DFT results

We ran r2SCAN+rVV10 on layered hexagonal (held flat) AlN with Zn on 25% of the cation sites and Zr on 25% of the cation sites (stress-free, one quasi-random Al24Zn12Zr12N48 cell) and found that its ECN(N) is 4.2 and its d_mean(N), bond length is 2.018 Å.

We ran HSE06+rVV10 on r2SCAN+rVV10 geometries on Mo adatom on a free-standing 1H-MoSe₂ monolayer with two neighbouring V_Se2 column vacancies, top and bottom Se missing in each (remark: the same calculation in r2SCAN+rVV10 missed its lab check) and found that its E_b at the lowest-energy site, relative to the free atom (positive = bound) is 4.81 eV, its penetration transition-state energy vs. free atom is -3.75 eV, its energy at the most stable site relative to an adatom on the pristine sheet is -3.79 eV and its energy difference between the penetration transition state and an adatom on the pristine sheet, positive if the transition state is higher is -2.74 eV.